First-principles data

Ta₄Pt₄Si₃Ge (space group Cm, no. 8) by DFT-r2SCAN => near-Fermi-level density of states (DOS, window half-width ≈ 0.4 eV) 0.309 states/eV per atom, VRH shear modulus G 85.91 GPa, Hill-averaged Young's modulus 226.2 GPa, ΔE_mix vs. P21/m TaPtGe and P21/m TaPtSi 5.499 meV/atom, polycrystalline Poisson's ratio ν (Hill average) 0.316, speed of sound (longitudinal, polycrystalline) 4.660 km/s
SrPtAuIn intermetallic (space group R3m, no. 160), neutral Vac_Pt, 32-atom cell by r²SCAN+SOC => near-Fermi-level density of states (DOS, window half-width ≈ 0.4 eV) 0.404 states/eV per atom
SrCo₂GeN (space group Cmcm, no. 63), neutral Vac_Co, 30-atom cell, from the pure elements by WC (remark: doubtful: it includes the strain energy of another functional's geometry) => ΔEf 1.89 eV
Au₃Cu intermetallic (space group R3̄m, no. 166), (101̄0) surface plane, 8.2 Å film by HSEsol => near-Fermi-level density of states (DOS, window half-width ≈ 0.2 eV) 0.256 states/eV per atom